| Compound | Space group | System | Method | Remark | Result |
|---|---|---|---|---|---|
| zinc-blende ZnS | F-43m | vacancy of Zn, net spin 1 μB at charge -1 and 0 μB at charge -2 | r2SCAN | one charge is never the lowest (negative U); less sure for a partly filled level; such values missed their lab check | relaxation energy (charge -1, from the geometry of charge -2) 0.14 eV; Huang Rhys factor (charge -1, from the geometry of charge -2) 4.8; effective phonon energy (charge -1, along the -1/-2 configuration coordinate) 18 meV; relaxation energy (charge -2, from the geometry of charge -1) 0.15 eV; Huang Rhys factor (charge -2, from the geometry of charge -1) 5.2; effective phonon energy (charge -2, along the -1/-2 configuration coordinate) 21 meV |
| bilayer of GaSe-type GaInS2 (S-Ga-In-S from the bottom) on HfSe2 in AbC BaaB stacking | - | sites lettered from the bottom, anions in capitals, strained to a common lattice | LDA | not checked against measurements | valence band maximum relative to the vacuum above -5.992 eV; conduction band minimum relative to the vacuum above -5.747 eV |
| zircon (O$_{4}$SiZr) | - | palladium-for-silicon substitution | G0W0 from r²SCAN + r²SCAN relaxation energies | less sure for a partly filled d or f shell; an unsure finite-size correction; the host's gap may be too narrow; not converged with the cell's size; not checked against measurements | transition level above valence band (-3/-4) 5.71 eV |
| h-BN | P63/mmc | Al on B's site next to N on B's site, at the measured lattice, charge -1, spin 1/2, about C1 symmetry, nucleus: N with 3 N at 1.42 to 1.48 Å, part of the defect, 4.41 Å from the atom with the most spin | HSE06 | this charge is never the stable one; a lower, rearranged state exists | isotropic ¹⁴N hyperfine coupling a 1.19 MHz; axial ¹⁴N hyperfine coupling b (A∥ = a + 2b) 0.07 MHz; quadrupole coupling eQVzz/h of ¹⁴N -8.14 MHz; field-gradient asymmetry η 0.12; net spin on the atom (in its Voronoi cell) 0.000 electrons |
| GaN(0001) with an overlayer of Al$_{2}$O$_{3}$ | - | Al atom (bonded to 4 O at 1.76 to 1.81 Å; 2.3 Å from the defect's centre; 4.7 Å into the amorphous Al2O3 from the interface at the Ga face (0001) of GaN) at interstitial H (charge +1; 2.6 Å into the amorphous Al2O3 from the interface at the Ga face (0001) of GaN) in a stack | HSE06 | one small model of the interface; the glass has partly ordered | intrinsic-atomic-orbital (IAO) charge of Al (ground state) 1.37 e |
| slab model of the tetragonal ZrO$_{2}$ (101) surface (P42/nmc, free-standing, 6 cation layers) | - | indexed on a 3.6 × 3.6 × 5.2 Å cell, bare, doped with 1 Al for Zr and 1 F for O per 45 Å² cell, dopants in the outermost cation layer | one-shot HSE06 on r²SCAN+rVV10 orbitals and geometries | not checked against measurements; the k-mesh can miss a band edge | ionisation energy (face near the dopants) 7.99 eV; ionisation energy (far face) 7.89 eV; electron affinity (face near the dopants) 2.51 eV; electron affinity (far face) 2.40 eV; calculated band gap (counting any surface states) 5.5 eV |
| rutile SnO2 | P42/mnm | C on O's site, net spin 1 μB at charge +5 and 0 μB at charge +4, in a metastable form at charge +4 | HISS | it has rearranged away from the named sites; one charge is never the lowest (negative U); the same atoms are lower as another defect; an unsure charge correction; such values missed their lab check | vertical emission energy if radiative (electron capture at charge +5) 1.11 eV; vertical photoionization energy (electron release from charge +4) 3.20 eV; vertical emission energy if radiative (hole capture at charge +4) 0.85 eV; vertical photoionization energy (hole release from charge +5) 2.94 eV |
| thermal ALD of CuAl2 on Al/Cu-terminated θ-CuAl2(101) from Cu(dmap)2, then Al(CH3)3, then H2 | - | doses: 10 Pa for 2 s then 100 Pa for 10 s then 100 Pa for 10 s, with 5 s purges, dmap: 1-dimethylamino-2-propoxide | a mean-field microkinetic model on optB88-vdW//rev-vdW-DF2 (worse than guessing on published processes) | this model missed its lab check; the precursor already loosens a ligand as it lands; the model has no sink for the precursor's carbon, so any that stays limits growth; saturation is unsure, as dense layers rebuild the surface; no growth of CuAl2, with solid C favoured; that may be false, as this functional puts deposition too far uphill | net Al growth per cycle (100 °C) 0.00 atoms/nm²; net Cu growth per cycle (100 °C) 0.00 atoms/nm² |
| amorphous In-Ga oxide (In:Ga = 1:5) | - | Ga atom (bonded to 5 O; 3.56 Å from the defect) at an O vacancy holding one H (charge -1; as H on metal; the missing O was bonded to 4 Ga; nearest metals Ga at 1.4 Å, Ga at 1.8 Å, Ga at 2.3 Å, Ga at 2.5 Å and Ga at 3.3 Å) | LAK on r²SCAN geometries | such values missed their lab check; a learned potential made the glass; it may ionize in a larger cell; metals trap two of the electrons, and in HSE06 such forms are almost never as stable as charge +1; the sign means little, as η is near 1 | quadrupole coupling C_Q of ⁷¹Ga -22.8 MHz |
| amorphous In-Zn-O with In:Zn = 1:2 | - | Zn atom (bonded to 5 O; 3.49 Å from the defect) at interstitial H (charge -1; as H on metal; nearest metals Zn at 1.9 Å, In at 1.9 Å, Zn at 1.9 Å, Zn at 3.2 Å and Zn at 3.2 Å) | LAK on r²SCAN geometries | such values missed their lab check; a learned potential made the glass; usually not the lowest form at this charge; includes a lasting rearrangement of the glass | quadrupole coupling C_Q of ⁶⁷Zn 24.9 MHz |
| H-passivated Ge(111) (one H per top Ge atom) in which 2.4 H/nm² have been swapped for F | - | removal of one surface atom as GeF2(g), 1.25 nm² cell | HSE06//r²SCAN+rVV10 | not checked against measurements; an upper bound | removal energy (at the easiest site found, with any ligands taken from the surface) 3.84 eV |
| Si$_{3}$H$_{8}$ on Ni/Si-terminated NiSi(111) with 1.7 preadsorbed CH$_{2}$CHCH$_{2}$ per nm² | - | 1.16 nm² cell | RPBE//rev-vdW-DF2 | the same calculation in rev-vdW-DF2 missed its lab check on clean surfaces; an adsorbed state may be short-lived | change in adsorption energy from the clean surface (positive if weaker) 0.05 eV |
| initially bare GaAs(110), after adsorbing 13.3 O per nm² | - | reaction O(g) → O(surface), 1.35 nm² cell | HSE06//r²SCAN+rVV10 | r2SCAN+rVV10 missed its lab check on metals; a rebuilt layer, which a real surface needn't reach | mean reaction energy (from zero up to this coverage) -5.07 eV |
| N (one atom) on suspended graphene with a 21.8° tilt boundary of pentagons and heptagons | - | - | transition-state theory on HSE06-D3(BJ) on r²SCAN+rVV10 geometries | not checked against measurements; bonds of the sheet break open; only between two bound sites, not for getting free; leaving the opening costs more; rough, by a factor of ten or more; no tunnelling | log10 of the rate of crossing the barrier through the sheet in s⁻¹ (from where it lands, 25 °C) -3.8; log10 of the rate of crossing the barrier through the sheet in s⁻¹ (from where it lands, 400 °C) 5.5 |
| InAlP$_{2}$ (P-4m2) containing 1.4×10²¹ Zn atoms/cm³ in place of 12.5% of the Al atoms | - | ordered alloy, periodic array of neutral dopants, at the undoped r2SCAN lattice, no spin-orbit coupling | LAK on r²SCAN geometries | not checked against measurements | Fermi level below the valence band edge (undoped host with as many holes in rigid bands) 0.282 eV; density of states at the Fermi level (undoped host with as many holes in rigid bands) 9.7e+21 per eV per cm³ |
| bare (100) surface of MgO | - | ordered monolayer of the alcohol C12H26O (R-OH → RO* + H*, R = dodecyl, H* on a surface anion) | rev-vdW-DF2 | this kind of calculation missed its lab check; at one density or more, protons moved, so the layer isn't quite the equation's product | packing density with the lowest energy per molecule (out of 3.25, 3.79 and 4.55) 4.55 molecules/nm² |
| CW | P$\bar{6}$m2 | WC-type structure, in shear on (11-22) along [11-2-3], other stresses relaxed | r2SCAN | - | strain normal to the plane (at 21% shear strain) 4.7 %; strain normal to the plane (at 24.5% shear strain) 6.3 %; strain normal to the plane (at 28% shear strain) 8.4 %; strain normal to the plane (at 29.8% shear strain) 9.6 %; strain normal to the plane (at 31.5% shear strain) 11.4 % |
| outward migration of oxygen at the Co/Si-terminated (110) surface of CoSi$_{2}$ | - | the most weakly bound atom of an adsorbed layer of 4.9 O atoms/nm² (4 per cell), with the others left on the surface, from its most stable site 2.15 to 4.3 Å deep to that up to 2.15 Å deep | rev-vdW-DF2 | not checked against measurements; not the effective barrier, as the route passes a lower minimum that would trap the atom | energy of the saddle point relative to the starting site (without zero-point energy) 0.54 eV |
| CC(O)O adsorbed on Ir(100) | - | - | rev-vdW-DF2 | - | net Bader charge on the adsorbate -0.87 e; work function change on adsorption (one adsorbate per 1.19 nm²) 0.68 eV; highest harmonic wavenumber of the adsorbate 1722 cm-1 |
| reaction Hf(CH3O)(MeCp)2(CH3)(NH)* → Hf(CH3O)(MeCp)2(NH)* + CH3* on Hf/N-terminated HfN(100) | - | - | RPBE//rev-vdW-DF2 | this method puts whole depositions too far uphill | reaction energy (each species adsorbed separately) -0.51 eV |
| bilayer of GaSe-type Ga2SeTe (Se-Ga-Ga-Te from the bottom) on GaSe-type Ga2SeTe (Te-Ga-Ga-Se from the bottom) in AbbA AbbA stacking | - | sites lettered from the bottom, anions in capitals | HSE06-D3(BJ) on r²SCAN+rVV10 geometries | not checked against measurements; sensitive to the layer spacing, which this method didn't relax | energy relative to AbbA BccB stacking 123.73 meV per unit cell |
| Ge-Ge bond cleavage by F⁻ in the germanium cluster model GeH$_{2}$(GeH$_{3}$)-GeH$_{3}$ in water | - | 2 further explicit waters, etchant at 1 mol/L, direct path with no adduct | LC-ωPBE-D3(BJ)/SMD//B3LYP-D4 | this method missed its lab check; no saddle was found, so a constrained structure stands in for it | Gibbs energy of the second transition state relative to the separated reactants (Ge-O forms, 25 °C) 146.9 kJ/mol |
| hydroxylated anatase TiO$_{2}$(001), with 4.7 terminal OH per nm² | - | etch step *Ti + *OH + HCl(g) → *Ti-Cl + H2O(g) (HCl turning OH into H2O), 1.28 nm² cell | RPBE//r²SCAN+rVV10 | not checked against measurements; a better way to the gas may need less | desorption energy of the gaseous product 1.18 eV |
| amorphous Ga-Zn-O with Ga:Zn = 1:2 | - | Ga atom (bonded to 5 O; 2.98 Å from the defect) at an O vacancy (charge +2; the missing O was bonded to 2 Ga and 1 Zn; nearest metals Zn at 2.8 Å, Ga at 2.9 Å, Ga at 3.0 Å, Zn at 3.0 Å and Ga at 3.3 Å) | r2SCAN | such values missed their lab check; a learned potential made the glass; includes a lasting rearrangement of the glass | quadrupole coupling C_Q of ⁷¹Ga 23.6 MHz; field-gradient asymmetry η 0.53 |